Computed values

Q: What does Boltzmann equation in the hybrid HSE06 give for AlV3O6F2 (Pmm2) (temperature: 300)?
A: The mean width of the phonons, as a share of their frequency, in HSE06 at 300 K is 1.1 % and the share of the lattice thermal conductivity that is tunnelling between modes at 300 K by the Boltzmann equation in HSE06 is 2.28 %.

Q: What does DFT (r2SCAN) give for ordered Na<sub>1.5</sub>Li<sub>1.5</sub>As (No. 64) (temperature: 300)?
A: The lattice thermal conductivity along c at 300 K by the Boltzmann equation in r2SCAN is 0.87 W/(m K).

Task: estimate the DFT (r2SCAN) result for the (10-10) AlGe<sub>2</sub>Si<sub>2</sub>As surface (No. 156) (remark: may be polar).
Answer: surface energy 1.27 J/m²

Q: What does DFT (r2SCAN) give for Ba<sub>3</sub>Sc<sub>2</sub>O<sub>6</sub> (No. 139)?
A: The highest zone-centre line's slope with pressure is 3.24 cm⁻¹ per GPa, the highest zone-centre line's Grüneisen parameter is 0.52, the slope with pressure of the highest Raman-active line is 3.24 cm⁻¹ per GPa, the least Grüneisen parameter of a zone-centre line above 50 cm⁻¹ is 0.35, the bulk modulus under hydrostatic pressure is 102 GPa and the highest vibration at Γ, without the longitudinal shift is 637 cm⁻¹.